Simulation summary

Formula; Space group; Theory; Nearest neighbours (Zn–S) [Å]; Nearest neighbours (Er–S) [Å]; Nearest neighbours (Rb–S) [Å]
RbErZnS3; Cmcm; r²SCAN+rVV10; 2.29; 2.71; 3.33